Computed values

- AuNiCr<sub>2</sub> (P4/mmm, #123): vdW-DF D(E) averaged from about 0.4 eV below to about 0.4 eV above E<sub>F</sub> 1.068 states/eV per atom, maximum spin magnetic moment on a single atom 2.402 Bohr magnetons